Y₃InN (P6₃/mmc); DFT (r2SCAN); magnetisation 0.10 T; spin polarisation at Fermi level 75 %